Simulation summary

| formula | case | method | C-O bond distance at the defect site [Å] |
|---|---|---|---|
| α-quartz SiO$_{2}$ | C interstitial defect, defect charge -1, C1 point symmetry | PBEsol at r2SCAN's lattice | 1.337 |